{"compound": "O interstitial in amorphous In-Ga-Zn-O (In:Ga:Zn = 3:2:1)", "system": "at a site where it rests at charge 0 as a peroxide ion, with O bonded to In at 2.13 Å, and O bonded to In at 2.26 Å, In at 2.36 Å, In at 2.37 Å", "method": "r2SCAN", "remark": "a learned potential made the glass; not checked against measurements, and a related check on crystals missed; a single hole may be bound too weakly; one site in one model", "Ec − ε(0/−) [eV]": -0.02, "Ec − ε(−/2−) [eV]": 0.94, "ε(0/−) − Ev [eV]": 1.35, "ε(−/2−) − Ev [eV]": 0.38}
{"compound": "N on O's site in amorphous Ga-Zn oxide (Ga:Zn = 1:5)", "system": "at an O site originally bonded to Ga at 1.82 Å, Zn at 1.94 Å, Zn at 2.07 Å, Zn at 2.11 Å", "method": "r2SCAN", "remark": "a learned potential made the glass; not checked against measurements, and a related check on crystals missed; a single hole may be bound too weakly; one site in one model; includes a lasting rearrangement of the glass", "Ec − ε(+/0) [eV]": 0.66, "Ec − ε(0/−) [eV]": 0.65, "ε(+/0) − Ev [eV]": 0.71, "ε(0/−) − Ev [eV]": 0.73}